Calculated properties

HSE06+D3 gives triclinic C6H5BrN2 (P-1) (at 4 GPa) a ρ_calc of 2.194 g/cc, an average distance from each atom to its closest neighbor of 1.180 Å, a minimum first-shell coordination distance d_min of Br of 2.111 Å, a first-shell Br bond distance (max.) of 2.111 Å and a relative volume change of -20.01 %.
DFT (r2SCAN) predicts that orthorhombic ordered Ta0.5Nb0.5Ru2Co (Pmm2) has a lattice parameter a of 3.791 Å, a b-axis lattice constant of 3.826 Å, a cell parameter along the c axis of 7.538 Å, a ρ_calc of 12.09 g/cc and an average distance from each atom to its closest neighbor of 2.638 Å.
mBEEF gives tetragonal ordered RuCo4In2.5Ga0.5 (I4/mmm) a net magnetic moment μ of 0.82 μ_B/atom.
LAK predicts that monoclinic HfPoSe4 (P2/m) (remark: doubtful: it includes the strain energy of another functional's geometry) has a formation energy from the elements of -0.72 eV per atom.
PET-OMat-S (machine-learned potential) gives delafossite PdCoO2 (R-3m) a volume per atom of 10.5 Å³ per atom.
DFT (LDA) predicts that tetragonal Co2PtPd (P4/nmm) has a B_0 of 258 GPa.
N12 predicts that trigonal PtCuNi (P3m1) (remark: doubtful) has a net magnetic moment μ of 0.13 μ_B/atom.
PET-OMat-S (machine-learned potential) predicts that ZnV2Se4 (C2/m) has a B_0 of 58 GPa.
MACE-MPA-0 (machine-learned potential) predicts that trigonal CoAu5Ga2Bi2 (P3m1) has a formation energy from the elements of 0.01 eV per atom.
DFT (LDA) predicts that Mg5Zn (Amm2) (+2% biaxial strain in the (100) plane) has a mean density of states in a window of roughly ±0.2 eV centred on E_F of 0.354 states/eV per atom.
DFT (LDA) gives monoclinic ordered Cd0.8Zn0.2S0.2Te0.8 (Cm) (remark: doubtful: it includes the strain energy of another functional's geometry) a formation energy from the elements of -0.40 eV per atom.
DFT-PBEsol gives Pt8Al (I4/mmm) (-2% uniaxial strain along [001]) a volume per atom of 14.8 Å³ per atom.
DFT (r2SCAN) predicts that tetragonal Fe6CoPt2Ni (P4mm) has a lattice parameter a of 2.763 Å, a cell parameter along the c axis of 16.36 Å, a ρ_calc of 11.20 g/cc, an average distance from each atom to its closest neighbor of 2.524 Å and a minimum first-shell coordination distance d_min of Ni of 2.451 Å.
TASK gives trigonal Ca2SeF2 (P-3m1) (on the lattice of Ca2SF2) a calculated bandgap energy of 4.76 eV.
PET-OMAD-S (machine-learned potential) gives trigonal MgTiCl6 (P3) a transverse sound velocity v_t of the polycrystalline aggregate of 1.676 km/s and a θ_D from the mean sound velocity of 194.4 K.
MS-B86bl gives orthorhombic Mn3P (Cmcm) (-2.4% uniaxial strain along [010]) a net magnetic moment μ of 0.60 μ_B/atom.
DFT (r2SCAN) predicts that AgRbSn2O3 (R-3m) has a reciprocal of the direction-averaged inverse hole effective mass of 0.249 m₀ and an optical transition energy (median) of 4.085 eV.
r²SCAN+rVV10 gives monoclinic SnPt2MoTe8 (P2/m) a formation energy from the elements of -0.21 eV per atom.
hybrid DFT (HSE06) predicts that monoclinic PdGeS2Se (C2/m) has a calculated bandgap energy of 2.05 eV.
DFT-PBEsol gives vacancy-ordered double perovskite Rb2SeBr6 (Fm-3m) a Hill-averaged shear modulus G_H of 7.24 GPa, an E_VRH of 18.47 GPa, a single-crystal elastic constant C11 of 20.64 GPa, a single-crystal elastic constant C12 of 10.30 GPa and a single-crystal elastic constant C44 of 9.07 GPa.
DFT (r2SCAN) gives AgPS (Pnma) (+4.5% shear strain between [010] and [100]) an E_strain of 0.638 meV/atom and a τ_shear of 0.214 GPa.
DFT-PBEsol predicts that rhombohedral BaVF6 (R-3) has a lattice parameter a of 7.347 Å, a cell parameter along the c axis of 7.084 Å, a ρ_calc of 4.548 g/cc and an average distance from each atom to its closest neighbor of 1.961 Å.
PET-OMAD-S (machine-learned potential) gives cubic Na3VTe4 (I-43m) a longitudinal wave velocity of the polycrystalline aggregate of 2.314 km/s, a transverse sound velocity v_t of the polycrystalline aggregate of 0.995 km/s and a θ_D from the mean sound velocity of 108.7 K.
DFT-PBEsol gives orthorhombic Co3Cu3Al2 (Amm2) (-0.75% biaxial strain in the (001) plane) a volume per atom of 11.2 Å³ per atom.